First-principles data

## α-Al₂O₃ in R3̄c, No. 167, H-F pair (Hᵢ–F_O), charge +1, spin 1/2, about C1 symmetry, nucleus: H with 2 Al at 1.93 to 2.02 Å, 5 O at 1.99 to 2.06 Å and 1 F at 2.01 Å, part of the defect and with the most spin
DD-PBE0 on HSE06 geometries results
remark: this charge is never the stable one
¹H Fermi contact coupling: 1421 MHz
axial component b of the ¹H hyperfine tensor (with A∥ = a + 2b): 8.16 MHz
net spin within the atom's Voronoi cell: 0.671 electrons